Ca2HfO6Zr (space group P21/c), aluminum replacing zirconium, Δμ at the growth limit of lowest defect ΔHf by r²SCAN with HSE06 band edges -> formation energy with Fermi level at valence band top (charge +2) 0.22 eV, formation energy with Fermi level at valence band top (charge 0) 1.95 eV, formation energy with Fermi level at valence band top (charge -1) 3.19 eV